First-principles data

Formula & Symmetry & System & Method & Result \\
\hline
DyPt4In4 & No. 194 & (0001) slab, slab: large & the study of adsorption in BEEF-vdW (on RPBE's structures) & BEEF-vdW ensemble uncertainty in the C adsorption energy 0.27 eV; σ(E$_{ads}$) of CH$_{3}$ from the BEEF-vdW ensemble 0.16 eV; BEEF-vdW ensemble spread of the difference between the C* and CH$_{3}$* binding energies 0.23 eV \\
Sr$_{2}$Ir$_{2}$Ge (11$\bar{1}$) & C2/c, #15 & slab: large & the study of adsorption in BEEF-vdW (on RPBE's structures) & BEEF-vdW ensemble uncertainty in the C adsorption energy 0.26 eV; BEEF-vdW ensemble uncertainty in the O adsorption energy 0.66 eV; BEEF-vdW ensemble uncertainty in the adsorption energy difference between C and O 0.89 eV \\
YNi4Si & Cmmm & (001) surface, slab: large & the study of adsorption in BEEF-vdW (on RPBE's structures) & BEEF-vdW ensemble uncertainty in the C adsorption energy 0.33 eV; BEEF-vdW ensemble uncertainty in the O adsorption energy 0.35 eV; BEEF-vdW ensemble uncertainty in the adsorption energy difference between C and O 0.44 eV \\
Sr3Ni6Sb4As2 & Immm & (130) surface, slab: large & the study of adsorption in BEEF-vdW (on RPBE's structures) & BEEF-vdW ensemble uncertainty in the C adsorption energy 0.33 eV \\
MgPd$_{6}$Sb (201) & P4/mmm, #123 & - & the study of adsorption in BEEF-vdW (on RPBE's structures) & BEEF-vdW ensemble uncertainty in the C adsorption energy 0.44 eV; σ(E$_{ads}$) of CH$_{3}$ from the BEEF-vdW ensemble 0.18 eV; BEEF-vdW ensemble spread of the difference between the C* and CH$_{3}$* binding energies 0.41 eV \\
ScRhGe (11$\bar{2}$1) & P$\bar{6}$2m, #189 & - & the study of adsorption in BEEF-vdW (on RPBE's structures) & BEEF-vdW ensemble uncertainty in the C adsorption energy 0.35 eV; σ(E$_{ads}$) of CH$_{3}$ from the BEEF-vdW ensemble 0.13 eV; BEEF-vdW ensemble spread of the difference between the C* and CH$_{3}$* binding energies 0.35 eV \\
Hf$_{2}$NiSi$_{2}$ (010) & C2/m, #12 & slab: large & the study of adsorption in BEEF-vdW (on RPBE's structures) & BEEF-vdW ensemble uncertainty in the C adsorption energy 0.27 eV; BEEF-vdW ensemble uncertainty in the O adsorption energy 0.32 eV; BEEF-vdW ensemble uncertainty in the adsorption energy difference between C and O 0.32 eV \\